{"compound": "am-In2O3", "system": "In atom (bonded to 5 O; 2.65 Å from the defect) at interstitial H (charge +1; as a hydroxyl; nearest metals In at 2.6 Å, In at 2.6 Å, In at 2.7 Å, In at 3.1 Å and In at 3.3 Å)", "method": "LAK on r2SCAN geometries", "remark": "such values missed their lab check, which had only other elements; a learned potential made the glass", "¹¹⁵In quadrupolar coupling constant C_Q [MHz]": -337}
{"compound": "gaseous N2", "system": "name: nitrogen", "method": "r2SCAN-D4//ωB97X-D3(BJ)", "adiabatic ionization energy [eV]": 15.56}
{"compound": "a free-standing (110) film of 4 cation layers cut from non-polar orthorhombic (Pbcn) HfO2", "system": "indexed on a 4.9 × 5.7 × 5.2 Å cell, with 2 H2O taken up on each face per 39 Å² cell", "method": "one-shot HSE06 on r2SCAN+rVV10 orbitals and geometries", "remark": "the same calculation in r2SCAN+rVV10 missed its lab check", "E_surf (mean of both faces, relative to the crystal and free H2O at 0 K) [J m⁻²]": -0.01, "integral adsorption energy per H2O, starting from the uncovered film (negative for exothermic uptake) [eV]": -1.814}
{"compound": "amorphous In-Ga-Zn oxide (In:Ga:Zn = 10:1:1)", "system": "In atom (bonded to 5 O; 3.24 Å from the defect) at an O vacancy holding two H (charge +2; as one H on metal and a hydroxyl; the missing O was bonded to 4 In; nearest metals In at 2.1 Å, In at 2.2 Å, In at 2.3 Å, In at 2.3 Å and In at 3.4 Å)", "method": "DFT-r2SCAN", "remark": "such values missed their lab check, which had only other elements; a learned potential made the glass; the sign means little, as η is near 1", "¹¹⁵In quadrupolar coupling constant C_Q [MHz]": 192, "asymmetry η_Q of the quadrupole coupling tensor": 0.93}
{"compound": "CoCl2(10-14)", "system": "reaction Co(TMEDA)* + 2 Cl* → Co vacancy + CoCl2(TMEDA)(g) (TMEDA = tetramethylethylenediamine) at a top Co atom (originally bonded to 5 Cl), 1.49 nm² cell", "method": "RPBE//r2SCAN+rVV10", "remark": "not checked against measurements", "energy to desorb the etch product [eV]": -0.64}
{"compound": "HCOOH* dissociation to CHOH* + O* at the (111) surface of rhodium", "method": "harmonic transition-state theory on RPBE//rev-vdW-DF2", "log10 k_f(200 °C) in s⁻¹": -1.5, "log10 k_f(300 °C) in s⁻¹": 0.9, "log10 k_f(400 °C) in s⁻¹": 2.5, "log10 of the reverse rate constant in s⁻¹ at 300 °C, per site at unit coverages": 5.3, "log10 γ at 300 °C, γ = reaction probability per gas-surface collision": -15.1}
{"compound": "the gas-phase dissociative ionization e⁻ + SiEt(NMe2) → Si(NMe2)⁺ + C2H5 + 2 e⁻", "method": "B2GP-PLYP-D3(BJ)//ωB97X-D3(BJ)", "remark": "not checked against measurements", "thermochemical threshold at 0 K [eV]": 9.14}
{"compound": "W(CO)6/W(110)", "method": "detailed balance with unit sticking on optB88-vdW//rev-vdW-DF2", "remark": "the same calculation in rev-vdW-DF2 missed its lab check on binding energies", "log10(k_des/s⁻¹) at 200 °C": 12.3, "log10(k_des/s⁻¹) at 300 °C": 13.0, "log10(k_des/s⁻¹) at 400 °C": 13.5}
{"compound": "gas-phase dissociative ionization e⁻ + GaMe(OH)2 → Ga(OH)2 + CH3⁺ + 2 e⁻", "method": "B2GP-PLYP-D3(BJ)//ωB97X-D3(BJ)", "remark": "not checked against measurements", "thermochemical threshold at 0 K [eV]": 12.98}
{"compound": "originally adsorbate-free β-Si3N4(10-10) with 0.8 × 10¹⁴ N atoms/cm² each replaced by 3 Cl", "system": "surface unit cell of 1.32 nm²", "method": "RPBE//r2SCAN+rVV10", "remark": "a rebuilt layer, which a real surface needn't reach", "surface-modification-induced change in vacuum level relative to the electrostatic potential at the slab center [eV]": 0.00}
{"compound": "amorphous SiO2 with 4.1 Si-CH3 per nm²", "system": "C atom (in C4F5; bonded to 3 C) of reacted hexafluorobutadiene (split into C5H3F5 (with CH3 from the slab, with no bond to the surface) and F (on Si)), coverage 0.69 per nm²", "method": "r2SCAN on r2SCAN+rVV10 geometries", "remark": "one small patch, and a learned potential made the glass; other products may be lower", "Bader charge on C in the ground state [e]": 0.03, "Bader charge of C with the core hole (hole charge included) [e]": -1.10, "core-hole-induced increase in the adsorbate's Bader electron count (overestimates CT)": 0.20}
{"compound": "gaseous SiH(SH)", "system": "name: hydrido(sulfanyl)silicon", "method": "ωB97M-V//ωB97X-D3(BJ)", "remark": "not checked against measurements", "first vertical ionization energy [eV]": 9.19, "adiabatic ionization energy [eV]": 8.82, "vertical electron affinity [eV]": 0.51, "adiabatic EA [eV]": 0.70, "anion VDE [eV]": 0.79}
{"compound": "gaseous Nb(NH2)2⁻", "system": "triplet, anion of: diamidoniobium", "method": "PBE0-D3(BJ)//ωB97X-D3(BJ)", "remark": "the singlet is spin-contaminated, so the true gap is probably about twice this", "ΔE(triplet → singlet) excluding zero-point energy [eV]": 0.29}
{"compound": "pristine Al(111)", "system": "O atom (in Cl2MoO; bonded to Mo, and to Al of the surface) of the adsorbed product of the step MoO2Cl2 → MoOCl2* + O*, adsorbed at an areal density of 0.91/nm²", "method": "r2SCAN ΔSCF on r2SCAN+rVV10 geometries", "remark": "not checked against measurements; the product may have lower forms", "O 1s core-electron binding energy shift (ΔCEBE) relative to O bound to Mo in an isolated MoO2Cl2 molecule once the adsorbate-free substrate's work function is added [eV]": -4.09, "initial-state contribution to the O 1s core-level shift relative to O bonded to Mo in gas-phase MoO2Cl2, with the work function of the adsorbate-free surface added [eV]": -1.34, "O 1s final-state shift (screening part only) vs. Mo-bonded O in MoO2Cl2(g), after adding the adsorbate-free surface work function [eV]": -2.75}
{"compound": "Te-doped rutile TiO2 (3 Te replacing Ti in 8 formula units)", "system": "single SQS, zero stress, space group C2, ideal rutile axes with a ≤ b", "method": "PBEsol on r2SCAN+rVV10 geometries", "remark": "this method missed its lab check", "clamped-ion permittivity ε_∞,a": 6.18, "optical dielectric constant along the b axis": 6.18, "ε_∞ (E ∥ c)": 8.58}
{"compound": "wurtzite ZnO co-doped with Li (4.17% of cation sites) and Ga (4.17% of cation sites)", "system": "0 GPa, one Zn44Li2Ga2O48 quasirandom supercell, spatially uniform +P to −P switching through P6_3/mmc", "method": "DFT (LDA)", "remark": "the same calculation in r2SCAN+rVV10 missed its lab check; real films switch at far lower fields", "intrinsic coercive field from the maximum slope of the switching path, forward [MV/cm]": 19.1, "intrinsic coercive field from max. dE/dP along the path, backward switching [MV/cm]": 18.6}